{"formula": "bare Mo(110)", "case": "O atom (bonded to C, and to 3 Mo of the surface) of intact adsorbed acetone, coverage 0.89 per nm²", "xc": "r2SCAN on r2SCAN+rVV10 geometries", "net Bader charge of the oxygen atom in the ground state [e]": -1.15, "q_Bader(O) with the core hole (hole charge included) [e]": -0.76, "adsorbate's uptake of Bader electrons in response to core ionisation (overstates the charge transfer)": 0.64}
{"formula": "dissociative (e,2e) reaction of gas-phase CHClI leading to neutral CHCl and the I⁺ ion", "xc": "r2SCAN-D4//ωB97X-D3(BJ)", "remark": "not checked against measurements; a ground state's spin is unsure", "thermochemical threshold at 0 K [eV]": 12.90}
{"formula": "bare Ru(0001)", "case": "Cl atom (bonded to Al) of intact adsorbed AlCl3, coverage 0.99 per nm²", "xc": "PBEsol ΔSCF on r2SCAN+rVV10 geometries", "remark": "not checked against measurements; at best metastable, as a reacted form is lower", "Cl 2p3/2 core-electron binding energy shift (ΔCEBE) relative to Cl bound to Al in an isolated AlCl₃ molecule once the adsorbate-free substrate's work function is added [eV]": -3.07}
{"formula": "ordered Sc₀.₁₂₅Al₀.₈₇₅N", "sg": "Cm", "case": "P incorporated on the Al sublattice, chemically ordered alloy, 2a site, 4 N neighbors, mean bond length 1.91 Å", "xc": "DFT (r2SCAN)", "shortest P–N separation, defect charge 0 [Å]": 1.73, "distance of the P atom from the lattice site, charge 0 [Å]": 0.19, "shortest P–N separation, defect charge -1 [Å]": 1.70, "distance of the P atom from the lattice site, charge -1 [Å]": 0.60, "shortest P–N separation, defect charge -2 [Å]": 1.75, "distance of the P atom from the lattice site, charge -2 [Å]": 0.77}
{"formula": "diamond (C)", "case": "N at a substitutional site adjacent to a C vacancy, charge -2, spin 1/2, about Cs symmetry, nucleus: C with 4 C at 1.48 to 1.55 Å, 1.48 Å from the atom with the most spin, mean of 2 alike", "xc": "r2SCAN on HSE06 geometries", "remark": "in a test radical the isotropic part was over 25% off the all-electron value", "isotropic ¹³C hyperfine coupling constant [MHz]": -16.0, "dipolar part of the ¹³C hyperfine interaction, (A∥ − A_iso)/2 [MHz]": 0.95}
{"formula": "Rh monomer on Ta(110)", "xc": "DFT-PBEsol", "remark": "the same calculation in r2SCAN+rVV10 missed its lab check on metal adatoms", "adatom binding energy relative to the free atom (negative = bound) [eV]": -7.444}
{"formula": "gas-phase dissociation HfF4(NMe3)⁻ → HfF3(NMe3) + F⁻", "xc": "ωB97M-V//ωB97X-D3(BJ)", "remark": "not checked against measurements; the ion is at best metastable; a dipole-bound anion wouldn't show in this basis", "ΔE of dissociation at 0 K [eV]": 3.32}
{"formula": "HCl adsorbed on bare hexagonal La2O3(0001)", "case": "coverage 0.83 per nm², reacted: split into Cl (on La) and H (on O), 1 Cl-H bond opened", "xc": "r2SCAN+rVV10", "remark": "not checked against measurements; other products may be lower", "energy change on reactive adsorption of the gas-phase molecule (negative if exothermic) [eV]": -1.96}